Calculated properties

crystal, system, functional, remark, harmonic wavenumber [cm⁻¹]
clean p(2×2)-reconstructed Ge(100) surface with asymmetric dimers, "band of the C-H stretch of CH3 bonded to N (the lower in wavenumber of 2 such; one mode per cell) at the reacting site after the step SiMe3(NMe2) → SiMe3* + NMe2*, 1.3 nm² surface cell", PBEsol, the product may have lower forms, 2807